Computed values

Formula & Space group & Method & Calculated E$_g$^dir [eV] \\
\hline
HfSeS$_2$ & Pm, No. 6 & HSE & 1.39 \\